First-principles data

When Zn on the Ag site (Zn_Ag) in AgZn2AlTe4 (space group I-42m) is calculated with r2SCAN+rVV10 with HSE06 band edges (remark: further charges may be stable), the ε(-1/+1) − Ev is 2.01 eV and the Ec − ε(-1/+1) is 0.07 eV.
We ran r²SCAN on a neutral Sr vacancy in scheelite SrWO4 (space group I41/a) (Sr-rich) and found that its change in total magnetic moment is 0.0 μ_B.